Simulation summary

ωB97M-V//ωB97X-D3(BJ) run on the gas-phase dissociative electron attachment e⁻ + RhCp(N2) → Rh(N2) + Cp⁻ (remark: not checked against measurements; a ground state's spin is unsure) finished: thermochemical threshold energy at 0 K = 1.19 eV
B2GP-PLYP-D3(BJ)//ωB97X-D3(BJ) run on dissociative electron attachment to gas-phase SiBrI2 yielding I⁻ and SiBrI (remark: not checked against measurements) finished: thermochemical threshold energy at 0 K = -1.34 eV
PBE0-D3(BJ)//ωB97X-D3(BJ) run on ion-pair process e⁻ + InF2(NH2) → [InF2]⁻ + [NH2]⁺ + e⁻ (gas phase) (remark: not checked against measurements) finished: thermochemical threshold energy at 0 K = 10.78 eV
B2GP-PLYP-D3(BJ)//ωB97X-D3(BJ) run on gas-phase dissociative electron attachment e⁻ + GeMe3(iPr) → GeMe2(iPr)⁻ + CH3 (remark: not checked against measurements) finished: thermochemical threshold energy at 0 K = 2.13 eV
PBE0-D3(BJ)//ωB97X-D3(BJ) run on gas-phase dissociative ionization e⁻ + Hf(OMe)4(AsH3) → Hf(OMe)4 + AsH3⁺ + 2 e⁻ (remark: not checked against measurements) finished: thermochemical threshold energy at 0 K = 9.77 eV
ωB97M-V//ωB97X-D3(BJ) run on process MnCl(CO)(g) + e⁻ → Mn(CO)(g) + Cl⁺(g) + 2e⁻ (remark: not checked against measurements; a ligand is only loosely held, with no true bond) finished: thermochemical threshold energy at 0 K = 16.91 eV
PBE0-D3(BJ)//ωB97X-D3(BJ) run on the gas-phase ion-pair formation e⁻ + SiOBr2 → SiOBr⁺ + Br⁻ + e⁻ (remark: not checked against measurements) finished: thermochemical threshold energy at 0 K = 9.43 eV
B2GP-PLYP-D3(BJ)//ωB97X-D3(BJ) run on gas-phase DI process e⁻ + CoCl(NH2) → 2e⁻ + CoCl⁺ + NH2 (remark: not checked against measurements; an electronic state is unsure) finished: thermochemical threshold energy at 0 K = 12.01 eV
B2GP-PLYP-D3(BJ)//ωB97X-D3(BJ) run on gas-phase dissociative electron attachment e⁻ + Zn(CH2tBu)Cl → Zn(CH2tBu) + Cl⁻ (remark: not checked against measurements) finished: thermochemical threshold energy at 0 K = 1.10 eV
PBE0-D3(BJ)//ωB97X-D3(BJ) run on reaction RhHCl(g) + e⁻ → RhCl⁻(g) + H(g) (remark: not checked against measurements) finished: thermochemical threshold energy at 0 K = 0.95 eV
PBE0-D3(BJ)//ωB97X-D3(BJ) run on process TiCl3(OCH2CF3)(g) + e⁻ → TiCl2(OCH2CF3)(g) + Cl⁺(g) + 2e⁻ (remark: not checked against measurements) finished: thermochemical threshold energy at 0 K = 16.86 eV
ωB97M-V//ωB97X-D3(BJ) run on the gas-phase dissociative electron attachment e⁻ + BH(OH) → B(OH) + H⁻ (remark: not checked against measurements) finished: thermochemical threshold energy at 0 K = 1.46 eV
PBE0-D3(BJ)//ωB97X-D3(BJ) run on gas-phase ion-pair formation e⁻ + AlCl2(hfac) → AlCl2⁺ + hfac⁻ + e⁻, hfac: hexafluoroacetylacetonato (remark: not checked against measurements) finished: thermochemical threshold energy at 0 K = 9.71 eV
CCSD(T)//ωB97X-D3(BJ) run on electron-induced breakup of a free MnOBr2 molecule into structurally rearranged MnOBr⁺, a neutral bromine atom and 2 outgoing electrons (remark: not checked against measurements; some of this molecule's thresholds have a large triples correction; spin-contaminated) finished: thermochemical threshold energy at 0 K = 11.85 eV
r²SCAN-D4//ωB97X-D3(BJ) run on formation of rearranged OAc⁺ from Ni(OAc) by electron impact in the gas phase (other products: Ni + 2e⁻) (remark: not checked against measurements; an electronic state is unsure) finished: thermochemical threshold energy at 0 K = 11.72 eV
r²SCAN-D4//ωB97X-D3(BJ) run on the gas-phase ion-pair formation e⁻ + CHClBr → CHCl⁺ + Br⁻ + e⁻ (remark: not checked against measurements) finished: thermochemical threshold energy at 0 K = 8.91 eV
B2GP-PLYP-D3(BJ)//ωB97X-D3(BJ) run on gas-phase ion-pair formation e⁻ + Ir(allyl)(CO)2 → Ir(allyl)(CO)⁻ + CO⁺ + e⁻ (remark: not checked against measurements) finished: thermochemical threshold energy at 0 K = 15.39 eV
ωB97M-V//ωB97X-D3(BJ) run on Cl⁻ + BCl2(AsH3)⁺ ion-pair channel of gas-phase BCl3(AsH3) under electron impact (remark: not checked against measurements) finished: thermochemical threshold energy at 0 K = 7.00 eV
B2GP-PLYP-D3(BJ)//ωB97X-D3(BJ) run on gas-phase electron-impact dissociative ionization RuH2(CO)4 + e⁻ → CO⁺ + RuH2(CO)3 + 2e⁻ (remark: not checked against measurements) finished: thermochemical threshold energy at 0 K = 15.70 eV
CCSD(T)//ωB97X-D3(BJ) run on ion-pair process e⁻ + Mo(C2H4)(CO)2 → [Mo(CO)2]⁻ + [C2H4]⁺ + e⁻ (gas phase) (remark: not checked against measurements; some of this molecule's thresholds have a large triples correction) finished: thermochemical threshold energy at 0 K = 10.98 eV
ωB97M-V//ωB97X-D3(BJ) run on gas-phase EI fragmentation PtF2 + e⁻ → [PtF]⁺ + F + 2e⁻ (remark: not checked against measurements; a ground state's spin is unsure) finished: thermochemical threshold energy at 0 K = 14.23 eV
CCSD(T)//ωB97X-D3(BJ) run on gas-phase ion-pair formation e⁻ + IrMeF → IrMe⁺ + F⁻ + e⁻ (remark: not checked against measurements; a ground state's spin is unsure) finished: thermochemical threshold energy at 0 K = 9.05 eV
CCSD(T)//ωB97X-D3(BJ) run on dissociative electron attachment to gas-phase BCl(NH2) yielding Cl⁻ and B(NH2) (remark: not checked against measurements) finished: thermochemical threshold energy at 0 K = 0.08 eV
PBE0-D3(BJ)//ωB97X-D3(BJ) run on the gas-phase dissociative ionization e⁻ + GaH2(OH2) → GaH(OH2) + H⁺ + 2 e⁻ (remark: not checked against measurements) finished: thermochemical threshold energy at 0 K = 15.42 eV